First-principles data

[PBEsol, with HSE06's band energies] wurtzite ZnO (space group P63mc), carriers: electrons: μ_e (best axis, full e–ph matrix elements) = 370 cm²/Vs, electron mobility perpendicular to the c axis in a tetragonal, trigonal or hexagonal crystal = 370 cm²/Vs, product of the electron mobility and the 3/2 power of the relative DOS effective mass = 43 cm²/Vs, electron transport relaxation time τ_e = 51 fs, absolute value of the Seebeck coefficient S at n = 10¹⁸ cm⁻³ (n-type, same model) = 280 uV/K, acoustic phonon contribution to electron resistivity (to the nearest 5%) = 25 %
[PBEsol, with HSE06's band energies] Li3O6SbZn2 (space group No. 12), carriers: electrons: μ_e (best axis, full e–ph matrix elements) = 110 cm²/Vs, product of the electron mobility and the 3/2 power of the relative DOS effective mass = 28 cm²/Vs, electron transport relaxation time τ_e = 25 fs, absolute value of the Seebeck coefficient S at n = 10¹⁸ cm⁻³ (n-type, same model) = 330 uV/K, acoustic phonon contribution to electron resistivity (to the nearest 5%) = 0.0 %, conduction-band density-of-states mass from the HSE06 band structure = 0.42 m_e
[PBEsol, with HSE06's band energies] K3TlF4 (space group R3m), carriers: electrons: μ_e (best axis, full e–ph matrix elements) = 2 cm²/Vs, electron mobility perpendicular to the c axis in a tetragonal, trigonal or hexagonal crystal = 2 cm²/Vs, electron mobility along the c axis of a tetragonal, trigonal or hexagonal crystal = 2 cm²/Vs, product of the electron mobility and the 3/2 power of the relative DOS effective mass = 8 cm²/Vs, electron transport relaxation time τ_e = 3 fs, acoustic-phonon resistivity fraction ρ_ac/ρ_tot for electrons = 0.0 %
[PBEsol, with HSE06's band energies] BaLiP (space group No. 194), carriers: electrons: μ_e (best axis, full e–ph matrix elements) = 59 cm²/Vs, electron mobility perpendicular to the c axis in a tetragonal, trigonal or hexagonal crystal = 59 cm²/Vs, electron mobility along the c axis of a tetragonal, trigonal or hexagonal crystal = 41 cm²/Vs, product of the electron mobility and the 3/2 power of the relative DOS effective mass = 75 cm²/Vs, electron transport relaxation time τ_e = 13 fs, absolute value of the Seebeck coefficient S at n = 10¹⁸ cm⁻³ (n-type, same model) = 510 uV/K
[PBEsol, with HSE06's band energies] LiSmS2 (space group R-3m), carriers: both: μ_e (best axis, full e–ph matrix elements) = 83 cm²/Vs, electron mobility perpendicular to the c axis in a tetragonal, trigonal or hexagonal crystal = 83 cm²/Vs, electron mobility along the c axis of a tetragonal, trigonal or hexagonal crystal = 68 cm²/Vs, product of the electron mobility and the 3/2 power of the relative DOS effective mass = 89 cm²/Vs, electron transport relaxation time τ_e = 20 fs, absolute value of the Seebeck coefficient S at n = 10¹⁸ cm⁻³ (n-type, same model) = 460 uV/K
[PBEsol, with HSE06's band energies] TlLaCd2Se4 (space group P-3m1), carriers: electrons: μ_e (best axis, full e–ph matrix elements) = 280 cm²/Vs, electron mobility perpendicular to the c axis in a tetragonal, trigonal or hexagonal crystal = 280 cm²/Vs, electron mobility along the c axis of a tetragonal, trigonal or hexagonal crystal = 180 cm²/Vs, product of the electron mobility and the 3/2 power of the relative DOS effective mass = 19 cm²/Vs, electron transport relaxation time τ_e = 25 fs, absolute value of the Seebeck coefficient S at n = 10¹⁸ cm⁻³ (n-type, same model) = 270 uV/K
[PBEsol, with HSE06's band energies] ISbSe (space group No. 156), carriers: electrons: μ_e (best axis, full e–ph matrix elements) = 81 cm²/Vs, product of the electron mobility and the 3/2 power of the relative DOS effective mass = 55 cm²/Vs, electron transport relaxation time τ_e = 20 fs, conduction-band density-of-states mass from the HSE06 band structure = 0.86 m_e
[PBEsol, with HSE06's band energies] CaCdGe2O6 (space group No. 146), carriers: electrons: μ_e (best axis, full e–ph matrix elements) = 230 cm²/Vs, electron mobility perpendicular to the c axis in a tetragonal, trigonal or hexagonal crystal = 230 cm²/Vs, electron mobility along the c axis of a tetragonal, trigonal or hexagonal crystal = 160 cm²/Vs, product of the electron mobility and the 3/2 power of the relative DOS effective mass = 34 cm²/Vs, electron transport relaxation time τ_e = 36 fs, absolute value of the Seebeck coefficient S at n = 10¹⁸ cm⁻³ (n-type, same model) = 290 uV/K
[PBEsol, with HSE06's band energies] Cd2SbI (space group I-42d), carriers: electrons: μ_e (best axis, full e–ph matrix elements) = 740 cm²/Vs, electron mobility perpendicular to the c axis in a tetragonal, trigonal or hexagonal crystal = 740 cm²/Vs, electron mobility along the c axis of a tetragonal, trigonal or hexagonal crystal = 730 cm²/Vs, product of the electron mobility and the 3/2 power of the relative DOS effective mass = 28 cm²/Vs, electron transport relaxation time τ_e = 51 fs, absolute value of the Seebeck coefficient S at n = 10¹⁸ cm⁻³ (n-type, same model) = 230 uV/K